Simulation summary

PBE0-D3(BJ) run on gaseous TiCl4(C2H4) finished: Ti-L bond length (L bound through Cl) = 2.167 Å, shortest Ti-C bond length (center to ligand) = 3.926 Å, largest Ti-C separation between central Ti and a ligand C = 3.931 Å, IAO atomic charge at the Ti centre = 1.18 e, q(Ti) of the central atom from Bader analysis = 2.07 e
transition-state theory on r2SCAN+rVV10 run on SiO₂(101) surface (α-cristobalite) bearing 4.9 OH/nm² as single silanols, reaction O-Ru(C5H5)(CO)2* + H2O → O-Ru(OH)(CO)2* + CpH (co-reactant's ligand exchange; following O-H* + RuCpEt(CO)2 → O-Ru(C5H5)(CO)2* + C2H6; the grafted Ru is bonded to one O of the surface), 1.63 nm² simulation cell (remark: this method missed its lab check on barriers; the products lie above the transition state) finished: log10 of the reaction rate per free site in s⁻¹ from the gas at 1 Torr and 100 °C = -10.4, log10 of the reaction rate per free site in s⁻¹ from the gas at 1 Torr and 200 °C = -7.8, log10 of the reaction rate per free site in s⁻¹ from the gas at 1 Torr and 300 °C = -6.1, log10 of the reaction rate per free site in s⁻¹ from the gas at 1 Torr and 400 °C = -4.8, log10 of the rate constant in s⁻¹ from the adsorbed state at 100 °C = -8.1, log10 of the rate constant in s⁻¹ from the adsorbed state at 200 °C = -3.6